Simulation summary

PET-OMAD-S (machine-learned potential) gives Pb6 Sr1 Y1 [Fm-3m, no. 225] a ΔE_f of -0.37 eV/atom.